compound	symmetry	system	functional	result
Sr<sub>4</sub>CrNb<sub>3</sub>O<sub>12</sub>	No. 229	-	r2SCAN+U	elastic constant C<sub>11</sub> 340 GPa; elastic constant C<sub>12</sub> 105 GPa; elastic constant C<sub>44</sub> 84.1 GPa
TaVNi	No. 74	-	r2SCAN	spectral reflectance R(λ) at 450 nm 55 %; spectral reflectance R(λ) at 550 nm 58 %; spectral reflectance R(λ) at 633 nm 59 %; spectral reflectance R(λ) at 650 nm 59 %
CePuMn2As2O2	P4mm	-	HSE06	calculated E<sub>g</sub>^dir 1.40 eV
La<sub>2</sub>ScAl	No. 99	-	r2SCAN	heat of formation -0.18 eV/atom
Rb<sub>3</sub>La<sub>2</sub>NpSe<sub>6</sub>	No. 12	-	r2SCAN+rVV10	net magnetic moment μ 0.33 μ_B/atom
Pr<sub>3</sub>Pd<sub>6</sub>Sb<sub>5</sub>	No. 59	-	r2SCAN	average Pr Bader charge 1.60 e; average Pd Bader charge -0.60 e; average Sb Bader charge -0.23 e
WIr<sub>2</sub>Pt	No. 40	-	r2SCAN	heat of formation -0.27 eV/atom
LiMo<sub>3</sub>O<sub>8</sub>	No. 12	-	HSE06	maximum absolute site-projected moment within Mo spheres 1.64 Bohr magnetons
AgBiCuO<sub>4</sub>	No. 74	-	r2SCAN+U	Ag 4d projected DOS at the Fermi level (states/eV per Ag atom) 0.26; Bi 6s projected DOS at the Fermi level (states/eV per Bi atom) 0.002; Bi 6p projected DOS at the Fermi level (states/eV per Bi atom) 0.001; Cu 3d projected DOS at the Fermi level (states/eV per Cu atom) 0.013; O 2p projected DOS at the Fermi level (states/eV per O atom) 0.052
YZnGa	No. 194	-	r2SCAN	ε″ (interband, 0.5 eV) 130; ε″ (interband, 0.75 eV) 33; ε″ (interband, 1 eV) 18; ε″ (interband, 1.25 eV) 21; ε″ (interband, 1.5 eV) 24; ε″ (interband, 2 eV) 12
Ca<sub>2</sub>MnIr<sub>4</sub>Si<sub>3</sub>	No. 115	-	r2SCAN	V<sub>zz</sub>(Ca) 0.97 ×10²¹ V/m²; (V<sub>xx</sub> − V<sub>yy</sub>)/V<sub>zz</sub> at the Ca site 0.07; Ca NQCC (absolute value) 0.959 MHz; highest zero-field quadrupole resonance frequency of the Ca nuclei 0.205 MHz; V<sub>zz</sub>(Mn) 1.22 ×10²¹ V/m²; (V<sub>xx</sub> − V<sub>yy</sub>)/V<sub>zz</sub> at the Mn site 0.00
Na5SnP3	P21/c	119Sn Mössbauer spectrum	r2SCAN	Sn Mössbauer isomer shift with respect to CaSnO<sub>3</sub> or SnO<sub>2</sub> 1.54 mm/s; tin quadrupole splitting Δ 0.66 mm/s; V<sub>zz</sub>(Sn) -7.26 ×10²¹ V/m²; (V<sub>xx</sub> − V<sub>yy</sub>)/V<sub>zz</sub> at the Sn site 0.77